Simulation summary

At the DFT (r2SCAN) level, a PdSO$_{4}$(110) slab (space group No. 15) (half a layer of Pd termination above 2 O, from the bulk band edges) shows an electron affinity of 5.51 eV.
According to hybrid DFT (HSE06), AlPS$_{4}$ (space group No. 14) has a calculated layer band gap of 3.54 eV.
At the DFT (r2SCAN) level, a RbNaTiO$_{3}$(010) slab (space group No. 15) (Rb termination above O) shows an outer atoms move out from slab middle (Rb) of -0.12 Å.
At the DFT (r2SCAN) level, a neutral palladium vacancy (V$_{\mathrm{Pd}}$) in SrPd$_{3}$O$_{4}$ (space group No. 223) (Pd-rich) shows a formation energy of 1.58 eV.
According to hybrid DFT (HSE06), F migration by the interstitial mechanism in ZnTe (zinc-blende, charge -1) (remark: this method missed its lab check) has a migration barrier (in all three dimensions) of 0.89 eV.
At the r2SCAN with HSE06 band edges level, a zinc vacancy (V$_{\mathrm{Zn}}$) in Zn$_{3}$BeSe$_{4}$ (space group No. 121) (site 2a at 0 0 0, in the growth that favours it most) shows a formation energy with Fermi level in mid gap of 0.57 eV.
At the DD-RSH-CAM level, a copper vacancy (V$_{\mathrm{Cu}}$) in CuZn$_{2}$AlSe$_{4}$ (space group No. 121) shows a transition level above valence band (0/-1) of 0.11 eV and a transition level below conduction band (0/-1) of 2.88 eV.
At the r2SCAN+U level, a Mg$_{2}$V$_{3}$O$_{8}$(110) slab (space group No. 12) (O termination above O and MgV) shows an outer atoms move out from slab middle (O) of 0.17 Å.
At the DFT (r2SCAN) level, the (010) surface of Ca$_{2}$BiO$_{2}$(AsO$_{4}$) (space group No. 36) (2 O termination above OAs) shows an empty surface states below conduction bottom of 0.21 eV and a tensile surface stress averaged over directions of 0.6 N/m.
According to DFT (r2SCAN), a TiMoC$_{2}$(10$\bar{1}$4) slab (space group No. 166) (TiMoC$_{2}$ termination above TiMoC$_{2}$) has a surface energy of 1.43 J/m².
According to r2SCAN+rVV10 with HSE06 band edges, a selenium vacancy (V$_{\mathrm{Se}}$) in BaBiSe$_{2}$F (space group No. 129) (site 2c at 0.25 0.25 0.8, in the growth that favours it most) (remark: further charges may be stable; By its imaginary polar vibration the perfect crystal would distort at 0 K, and these numbers are for the undistorted form) has a formation energy with Fermi level in mid gap of -0.71 eV.
At the r2SCAN+rVV10 with HSE06 band edges level, a zinc vacancy (V$_{\mathrm{Zn}}$) in ordered Mg$_{0.5}$Cd$_{0.25}$Zn$_{0.25}$Se (space group No. 121) (remark: further charges may be stable) shows a transition level above valence band (-1/-2) of 1.55 eV and a transition level below conduction band (-1/-2) of 1.16 eV.
At the DFT (r2SCAN) level, a CrCoSi(100) slab (space group No. 62) (Cr termination above Co) shows a work function of 3.91 eV.
At the r2SCAN+rVV10 level, Ba$_{3}$Rh (space group No. 63) shows a magnetisation of 0.012 T and a spin polarisation at Fermi level of 11 %.
According to RPA+ on r2SCAN's orbitals, diffusion of interstitial zirconium in zinc-blende BN (doubly positive) (remark: this method missed its lab check) has a migration barrier (in all three dimensions) of 3.54 eV.
At the DD-RSH-CAM level, zirconium replacing yttrium (Zr$_{\mathrm{Y}}$) in LiCaYBr$_{6}$ (space group No. 163) shows a transition level above valence band (+1/0) of 3.73 eV, a transition level below conduction band (+1/0) of 3.04 eV, a transition level above valence band (0/-1) of 5.30 eV and a transition level below conduction band (0/-1) of 1.48 eV.
At the hybrid DFT (HSE06) level, a 2H-NbS$_{2}$(0001) slab (S termination above Nb, from the bulk band edges) shows an ionization potential of 6.50 eV.
At the hybrid DFT (HSE06) level, a SrP$_{7}$(10$\bar{1}$) slab (space group No. 14) (Sr termination above P, from the bulk band edges) shows an ionization potential of 4.39 eV.
According to r2SCAN with HSE06 band edges, an oxygen vacancy (V$_{\mathrm{O}}$) in NaW$_{2}$O$_{5}$(AsO$_{4}$) (space group No. 19) (site 4a at 0.1 0.75 0.2, in the growth that favours it most) (remark: further charges may be stable) has a formation energy with Fermi level at valence band top (charge +2) of -3.58 eV and a formation energy with Fermi level at valence band top (charge 0) of 1.17 eV.
At the hybrid DFT (HSE06) level, hydrogen at an interstitial site paired with oxygen at an interstitial site (H$_{\mathrm{i}}$–O$_{\mathrm{i}}$) in Si shows a binding energy (positive if they attract) (H_i(+1) + O_i(0) → H_i–O_i(+1)) of 0.32 eV and a binding energy (positive if they attract) (H_i(-1) + O_i(0) → H_i–O_i(-1)) of 0.49 eV.
At the DFT (r2SCAN) level, the (10-1) surface of NbMn2P12 (space group C2/c) (ending in P over 3 P, from the bulk band edges) shows an ionization potential of 5.31 eV.
At the r2SCAN+rVV10 level, a disordered solid solution of Zn$_{x}$Cr$_{1-x}$Te (x = 0.867) (space group No. 216) shows a mean sizes of spin moments in atomic spheres (Cr) of 3.63 μB.
According to DFT (r2SCAN), an ordered TiGe$_{0.5}$Si$_{1.5}$(010) slab (space group No. 59) (Ti$_{2}$GeSi$_{3}$ termination above Ti$_{2}$GeSi$_{3}$) has an outer atoms move out from slab middle (Ti) of -0.10 Å and an outer atoms move out from slab middle (Ge) of 0.21 Å.
According to r2SCAN with HSE06 band edges, the fluorine self-interstitial (F$_{\mathrm{i}}$) in SrZrF$_{6}$ (space group No. 67) (in the growth that favours it most) has a formation energy with Fermi level at valence band top (charge +1) of 1.02 eV, a formation energy with Fermi level at valence band top (charge 0) of 1.90 eV and a formation energy with Fermi level at valence band top (charge -1) of 4.84 eV.
According to r2SCAN+rVV10, a defect chalcopyrite ZnGa$_{2}$Te$_{4}$(110) slab (half a layer of GaTe$_{2}$ termination above Te) has an outer atoms move out from slab middle (Ga) of -0.51 Å.
At the r2SCAN+U level, a disordered solid solution of W$_{x}$Rh$_{1-x}$O$_{2}$ (x = 0.5) (space group No. 136) shows a formation energy of -1.64 eV per atom.
According to DFT (r2SCAN), a TmNiB$_{4}$(211) slab (space group No. 55) (TmNiB$_{4}$ termination above TmNiB$_{4}$) has a surface energy of 2.00 J/m².
According to r2SCAN with HSE06 band edges, the strontium self-interstitial (Sr$_{\mathrm{i}}$) in Sr$_{3}$WN$_{4}$ (space group No. 31) (in the growth that favours it most) (remark: further charges may be stable) has a formation energy with Fermi level at valence band top (charge +2) of -1.48 eV, a formation energy with Fermi level at valence band top (charge +1) of 0.90 eV and a formation energy with Fermi level at valence band top (charge 0) of 3.26 eV.
According to hybrid DFT (HSE06), scandium replacing zirconium paired with yttrium replacing zirconium (Sc$_{\mathrm{Zr}}$–Y$_{\mathrm{Zr}}$) in baddeleyite (ZrO$_{2}$) (remark: the host may rearrange around Sc_Zr–Y_Zr(0); shallow levels aren't counted) has a highest stable charge of 0 e.
According to r2SCAN+rVV10, a wurtzite-stannite Ag$_{2}$HgSnSe$_{4}$(110) slab (HgSe termination above AgSe) has a surface energy of 0.29 J/m².
According to DFT (r2SCAN), a CaPdTeO$_{6}$(10$\bar{1}$2) slab (space group No. 163) (2 O termination above 2 O and PdTe) has an outer atoms move out from slab middle (O) of 0.00 Å.
At the hybrid DFT (HSE06) level, a layered LiNbO$_{2}$(0001) slab (half a layer of Li termination above O, from the bulk band edges) (remark: The ionisation energy lies outside the usual range, so it may be wrong) shows an ionization potential of 1.43 eV.